First-principles data

With r²SCAN+D3(BJ), we obtain for LiIn2BiS2 in I-4m2 a calculated VBM–CBM gap of 0.00 eV.

Calculations on Gd2Si2O7 in P2_1/c with HSE06 yield a largest local magnetic moment (spin contribution) of 6.928 Bohr magnetons.

With r2SCAN, we obtain for Ga6P5Sb(010) in Cm (5.9-Å-thick slab) an electron affinity χ of 4.83 eV.

Calculations on Au substituting for Fe (next to 8 Fe) in Fe3Ge in Fm-3m (1 in 24) with PBEsol yield a near-Fermi-level density of states (DOS, window half-width ≈ 0.4 eV) of 0.862 states/eV per atom, a spin polarization around the Fermi energy of -4.57 %, a total spin moment per cell of 39.09 Bohr magnetons and a largest local magnetic moment (spin contribution) of 2.576 Bohr magnetons.

Calculations on La2YSc in R3m with PBEsol (remark: without LO-TO splitting) yield a top zone-centre optical mode of 144 cm^-1.

Calculations on the (11-20) surface of RbNbCl6 in R-3 (14.1 Å film) with MS0 yield an ionisation energy of 7.82 eV.

Calculations on Sr2AuZn5 in P21/m with HSE06 yield a near-Fermi-level density of states (DOS, window half-width ≈ 0.4 eV) of 0.433 states/eV per atom.

Calculations on Sn2PtS5Se in Cm with PBEsol (remark: doubtful: it includes the strain energy of another functional's geometry) yield a ΔE_f of -0.46 eV/atom.

With MACE-MPA-0 (machine-learned potential), we obtain for an Al_Zn center (3-fold site) in Ca3RhZn3 in P-1 (1-in-12 replacement) a ΔE_sub of -0.59 eV.

With HSE06, we obtain for MnFeAl in P4/nmm a near-Fermi-level density of states (DOS, window half-width ≈ 0.2 eV) of 0.289 states/eV per atom, a spin polarization around the Fermi energy of -4.72 % and a largest local magnetic moment (spin contribution) of 3.410 Bohr magnetons.

Calculations on Ca3Ag6SnSi5 in Fmm2 with HISS yield a near-Fermi-level density of states (DOS, window half-width ≈ 0.4 eV) of 0.242 states/eV per atom.

Calculations on a P_O center (next to 2 Cd and 2 Sn) in MgCd2Sn3O6 in P1 (1-in-12 replacement) with r²SCAN+D3(BJ) yield a total spin moment per cell of 1 Bohr magnetons and a largest local magnetic moment (spin contribution) of 0.235 Bohr magnetons.